DFT results

C8H10K2N2Zn in C2/c was studied in r2SCAN and r2SCAN+rVV10, where its static dielectric constant equals 4.3. Within r2SCAN meta-GGA, Bi2ZnPdO6 in R3 is found to have a static dielectric constant of 36.3.